{"compound": "Zr4PtPd3Si4", "space_group": "Pm, monoclinic", "method": "PBE", "unit-cell parameter a [Å]": 6.652, "b [Å]": 3.915, "unit-cell parameter c [Å]": 7.642, "crystallographic density Dx [g/cm^3]": 8.274, "nearest-neighbor distance averaged over all atoms [Å]": 2.587, "conventional-cell β [degrees]": 90.13}
{"compound": "Co3Pt2Ni3", "space_group": "P-4m2, tetragonal", "system": "Cu substituting for Ni (next to 4 Co, 4 Ni and 4 Pt), 16.7% Cu doping, +0.8% biaxial strain in the (001) plane", "method": "LDA", "remark": "doubtful", "D(E) averaged from about 0.4 eV below to about 0.4 eV above EF [states/eV per atom]": 1.306, "total spin magnetic moment of the cell [Bohr magnetons]": 13.3}
{"compound": "(11-20)-oriented ordered Ga0.25Al0.75As surface", "space_group": "R3m, rhombohedral", "system": "film thickness 10.0 Å", "expt.": "bulk Ga0.25Al0.75As (alloy, F-43m): band gap 2.0 eV (300 K, indirect, Schottky barrier photoresponse)", "method": "PBE+D3", "theoretical VBM–CBM gap [eV]": 0.75}
{"compound": "HfZr7C6N2", "space_group": "C2/m", "method": "PBE", "D(E) averaged from about 0.4 eV below to about 0.4 eV above EF [states/eV per atom]": 0.197}
{"compound": "Ge", "space_group": "Ia-3", "system": "(110) surface, 9.8 Å film, hydrogen-capped", "method": "revPBE", "electron work function [eV]": 4.26}
{"compound": "(100)-oriented Cu2NCl surface", "space_group": "C2, monoclinic", "system": "film thickness 4.7 Å", "method": "PBEsol", "nearest-neighbor distance averaged over all atoms [Å]": 1.955, "film thickness (nucleus to nucleus) [Å]": 4.546, "minimum nearest-neighbour distance [Å]": 1.846}
{"compound": "TlGaTe2", "space_group": "I4/mcm", "method": "r2SCAN", "bulk modulus B0 [GPa]": 25}
{"compound": "(010)-oriented ordered Si0.75Ge0.25 surface", "space_group": "Imm2, orthorhombic", "system": "H-capped slab of thickness 12.9 Å", "method": "PBE", "surface energy γ relative to the bulk crystal and gas-phase H2 [J m⁻²]": 0.191}
{"compound": "t-Se", "system": "Sb on a lattice site, 3.7% Sb doping, +1.6% biaxial strain in the (0001) plane", "method": "LDA", "remark": "doubtful", "total spin magnetic moment of the cell [Bohr magnetons]": 0.000, "largest atomic spin magnetic moment [Bohr magnetons]": 0.000}
{"compound": "GeSiCSn", "space_group": "R3m, rhombohedral", "system": "P substituting for C, 1 out of 7", "method": "PBE+D3", "remark": "doubtful: it includes the strain energy of another functional's geometry", "substitutional energy [eV]": -1.02}
{"compound": "(110)-oriented cubic Cs3AlF6 surface", "space_group": "Fm-3m, cubic", "system": "film thickness 6.5 Å", "method": "PBE0@PBE", "IP [eV]": 8.36}
{"compound": "(10-11)-oriented GeSb2Te4 surface", "space_group": "R-3m, rhombohedral", "system": "film thickness 3.7 Å", "method": "LDA", "surface energy γ [J m⁻²]": 0.57}